Task: estimate the DFT (r2SCAN) result for Cl6InSeTl [I-4, tetragonal] (remark: without LO-TO splitting).
Answer: ω_max(Γ) 290 cm^-1

Q: What does DFT (PBEsol) give for Be2Cd2HgSe5 [R3m, rhombohedral] (remark: doubtful: the gap is so narrow that the bands may be inverted)?
A: The direction-averaged hole mass m_h (harmonic mean) is 0.132 m₀.

Q: What does vdW-DF-cx give for HfZr3Ti2N6 [P-3m1]?
A: The density of states within about 0.4 eV of the Fermi energy is 0.363 states/eV per atom.

Task: estimate the DFT (PBEsol) result for As2BaCoRu [I-4m2, tetragonal].
Answer: ΔE_f -0.68 eV atom⁻¹

Task: estimate the hybrid DFT (HSE06) result for BeCdP4Pb2 [I-4, tetragonal].
Answer: calculated E_gap 0.51 eV

Q: What does PBEsol+DMFT give for Co2PdSc3 [P4/mmm, tetragonal]?
A: The maximum long-time d-shell magnetic moment in the paramagnetic phase is 0.327 Bohr magnetons, the largest equal-time local magnetic moment of any d shell is 1.439 Bohr magnetons and the effective mass enhancement is 1.514.

Task: estimate the rVV10 result for Mo3Te8W [Imm2, orthorhombic] (-1.5% (010) biaxial strain).
Answer: ΔE vs. the undeformed cell 5.259 meV atom⁻¹ and half-trace of the in-plane stress tensor (compression negative) -2.149 GPa

Task: estimate the sX-LDA result for IrSb3 [Im-3] (-2.4% biaxial strain in the (111) plane, other dimensions held).
Answer: calculated E_gap 0.16 eV

Q: What does PBE0 give for Al2PSb [Pmc21, orthorhombic] (-1% (001) biaxial strain)?
A: The calculated E_gap is 2.12 eV.

Task: estimate the DFT (PBEsol) result for Mn2As [P4/nmm].
Answer: lowest zone-center optical phonon frequency (negative if imaginary) 68.21 cm^-1

Q: What does rev-vdW-DF2 give for Cd4MgTe5 [I-4m2, tetragonal]?
A: The average electron effective mass is 0.07 m₀.

Task: estimate the hybrid DFT (HSE06) result for Ca5Ag [P4/mmm].
Answer: calculated E_gap 0.00 eV

Q: What does DFT (PBEsol) give for AuAlSe2O8 [C2/m] (remark: doubtful)?
A: The direction-averaged hole mass m_h (harmonic mean) is 4.011 m₀.

Task: estimate the DFT (r2SCAN) result for LaNiCuGa [R3m] (+1.5% uniaxial strain along [1-100]).
Answer: density of states within about 0.2 eV of the Fermi energy 0.665 states/eV per atom, average Fermi velocity 4.061 10⁵ m/s, ΔE vs. the undeformed cell 1.454 meV atom⁻¹ and uniaxial stress (+ tensile, − compressive) 1.624 GPa

Q: What does DFT (r2SCAN) give for In3N6Sc2Y [C2/m, monoclinic]?
A: The lowest zone-center optical phonon frequency (negative if imaginary) is 106.0 cm^-1, the mean phonon thermal conductivity κ_ph at a temperature of 300 K is 8.107 W/mK and the isotropic average of the lattice thermal conductivity tensor at 300 K in the absence of isotopic disorder is 8.111 W/mK.

Q: What does vdW-DF3-opt1 give for Ru2WZn [Fm-3m, cubic] (at 10 gigapascals)?
A: The volume per atom is 13.5 A^3/atom.